rev-vdW-DF2//r²SCAN+rVV10 run on Si(110), with one H on each top Si atom, reaction Si-H* + BCl3 → Si-Cl* + BHCl2, 1.25 nm² cell (remark: r2SCAN+rVV10 missed its lab check on barriers) finished: activation barrier (from the adsorbed state) = 0.92 eV, transition-state energy (relative to the separated reactants) = 0.64 eV
RPBE//r²SCAN+rVV10 run on α-cristobalite SiO2(101) with 4.9 single silanols per nm², etch step (*CH2)(*O)2SiF + H2O(g) → (*O)2SiF(OH) + *CH3 (H2O breaking the Si-C back bond; CH2 in place of one of the site's O neighbours), 1.63 nm² cell (remark: r2SCAN+rVV10 missed its lab check on barriers) finished: activation barrier (from the adsorbed state) = 2.83 eV, transition-state energy (relative to the separated reactants) = 2.54 eV, reverse barrier = 1.80 eV